DFT results

Compound  Theory  Remark  Ea from the adsorbed reactant [eV]  ETS relative to the gas-phase reactant [eV]
surface reaction BH2N(CH3)2_ads → BHN(CH3)2_ads + H_ads on single-crystal Mo(321)  r2SCAN+rVV10//rev-vdW-DF2  the same calculation in rev-vdW-DF2 missed its lab check  0.21  -2.45